Computed values

Cr2Fe (Fmmm) | PET-OMat-S (machine-learned potential) (remark: without LO-TO splitting) | highest zone-center phonon 293 cm⁻¹